Calculated properties

formula & symmetry & method & remark & energy of mixing from InP and BP in the F-43m structure [meV/atom] \\
\hline
tetragonal InBP2 & P-4m2 & GGA-PBEsol & doubtful: the cell and its end members may not have kept one structure & 372.2 \\
cubic InB3P4 & P-43m & BLYP & - & 419.4 \\